Computed values

With r2SCAN meta-GGA, we obtain for F8 Hg2 K1 Pd1 (P-1) a Hg NQCC (absolute value) of 353 MHz and a highest nuclear quadrupole resonance frequency of mercury of 182 MHz.
Calculations on the 197Au Mössbauer spectrum of CsAu2UI8 (C2/m) with r2SCAN+rVV10 yield a quadrupole splitting (QS) at the Au site of -3.62 mm/s, a principal component of the electric field gradient at the gold site of -34.0 ×10²¹ V/m² and an electric field gradient asymmetry η at the gold nucleus of 0.13.
With r2SCAN meta-GGA, we obtain for B1 Pt1 Rh3 (C2/m) a principal component of the electric field gradient at the platinum site of -3.26 ×10²¹ V/m², an electric field gradient asymmetry η at the platinum nucleus of 0.11 and an electric field gradient asymmetry η at the boron nucleus of 0.38.
Calculations on O7 P2 V2 (C2/m) with r2SCAN+SOC yield a V orbital moment for magnetization along [0.02 0 1] of -0.029 μ_B.